| Compound | Symmetry | Case | Method | Remark | Result |
|---|---|---|---|---|---|
| Cr1 Ni2 O8 W1(210) surface | Pmmn | - | r2SCAN meta-GGA | - | surface energy γ 0.58 J m-2 |
| ordered CdSiAs1.5P0.5 | C2 | - | r2SCAN meta-GGA | without LO-TO splitting | ω_max(Γ) 452 cm-1 |
| As1 C12 Ca2 | P-3m1 | - | r2SCAN meta-GGA | - | bulk modulus B 116 GPa |
| Tl2Ga4Te9 | P4/m | - | r2SCAN meta-GGA | - | low-frequency dielectric constant 30.7 |
| α-Ba2ZrF8(111) surface | - | - | r2SCAN+rVV10 | - | surface energy γ 0.64 J m-2 |
| Au3 H1 Pd1 | P4/nmm | - | r2SCAN meta-GGA | - | ρ_calc 16.26 g/cm³; total density of states (TDOS) at EF 0.249 per eV per atom |
| β-sulphur trioxide | - | element: S, hole: whole | r2SCAN, with a whole hole | - | first inflection point of the S K-edge with a full core hole 2478.7 eV; S K-edge first-peak energy with a full core hole 2479.2 eV; absorption cross-section at the first S K-edge peak with a full core hole 0.644 Mb; S K-edge XAS energy at maximum intensity, E_max (FCH) 2479.2 eV |
| Al1 Nb6 Rh1(110) surface | Pm-3 | - | r2SCAN meta-GGA | - | surface energy γ 2.64 J m-2 |